Calculated properties

Q: What does rVV10 give for C16H4Cl4N4 (space group P-1) ((001) biaxial strain, ε = +0.5%)?
A: The energy relative to the unstrained cell is 0.034 meV/atom and the mean in-plane stress, positive in tension is 0.091 GPa.

Q: What does GFN1-xTB (tight binding) give for Ga6NP5 (space group P3m1) (-0.5% biaxial strain in the (0001) plane)?
A: The energy relative to the unstrained cell is 0.515 meV/atom and the mean in-plane stress, positive in tension is -0.793 GPa.

Task: estimate the PBEsol result for stannite HgCu2GeS4 (space group I-42m) ((110) biaxial strain, ε = -3%).
Answer: energy relative to the unstrained cell 15.37 meV/atom and mean in-plane stress, positive in tension -4.266 GPa

Task: estimate the HSE06 result for SnZnP14 (space group Pnma) (under uniaxial strain of -3% in the [010] direction) (remark: doubtful).
Answer: energy relative to the unstrained cell 11.32 meV/atom

Task: estimate the MACE-MPA-0 (machine-learned potential) result for NiCo3Ti2SiGe3 (space group P1) (uniaxially strained by +2% along [100], zero transverse strain).
Answer: energy relative to the unstrained cell 4.873 meV/atom and uniaxial stress, positive in tension 5.365 GPa

Q: What does r²SCAN+D3(BJ)-ATM give for Cu3CS4 (space group I-42m) (+0.5% uniaxial strain along [001])?
A: The energy relative to the unstrained cell is 0.102 meV/atom and the uniaxial stress, positive in tension is 0.380 GPa.

Q: What does PET-OMat-S (machine-learned potential) give for NbTi2Te4 (space group C2/m) ((001) biaxial strain, ε = +2.25%)?
A: The energy relative to the unstrained cell is 8.241 meV/atom and the mean in-plane stress, positive in tension is 2.188 GPa.

Task: estimate the MACE-MPA-0 (machine-learned potential) result for NbTiSi4 (space group F222) (under uniaxial strain of -1.2% in the [010] direction).
Answer: energy relative to the unstrained cell 1.924 meV/atom and uniaxial stress, positive in tension -3.574 GPa

Q: What does r2SCAN give for AgCuGeS3 (space group Cm) ((001) biaxial strain, ε = -1.5%)?
A: The energy relative to the unstrained cell is 2.450 meV/atom and the mean in-plane stress, positive in tension is -1.227 GPa.

Q: What does Stillinger-Weber (force field) give for 6H-ZnS (space group P6_3mc) ((10-10) biaxial strain, ε = +1%)?
A: The energy relative to the unstrained cell is 1.144 meV/atom and the mean in-plane stress, positive in tension is 0.913 GPa.

Q: What does HSE06 give for Mn3Sn2 (space group Pnma) (-2.25% biaxial strain in the (001) plane) (remark: doubtful)?
A: The energy relative to the unstrained cell is 7.734 meV/atom and the mean in-plane stress, positive in tension is -2.774 GPa.

Q: What does PET-OMat-S (machine-learned potential) give for HfTi4N5 (space group Immm) (-0.5% uniaxial strain along [010])?
A: The energy relative to the unstrained cell is 0.400 meV/atom and the uniaxial stress, positive in tension is -2.495 GPa.

Task: estimate the r²SCAN+D3(BJ) result for TiZr2S2Se4 (space group P3m1) ((0001) biaxial strain, ε = -1%).
Answer: energy relative to the unstrained cell 2.291 meV/atom and mean in-plane stress, positive in tension -1.487 GPa

Task: estimate the PET-MAD-S 1.6 (machine-learned potential) result for Ga3In3PSb5 (space group Pmm2) ((001) biaxial strain, ε = -1.2%).
Answer: energy relative to the unstrained cell 1.865 meV/atom and mean in-plane stress, positive in tension -1.015 GPa

Task: estimate the CHGNet 0.3.0 (machine-learned potential) result for infinite-layer CuSrO2 (under uniaxial strain of +1.5% in the [001] direction).
Answer: energy relative to the unstrained cell 1.135 meV/atom and uniaxial stress, positive in tension 1.816 GPa

Task: estimate the GFN1-xTB (tight binding) result for AlGa4NP4 (space group P1) (-2.4% biaxial strain in the (001) plane).
Answer: energy relative to the unstrained cell 9.793 meV/atom and mean in-plane stress, positive in tension -3.329 GPa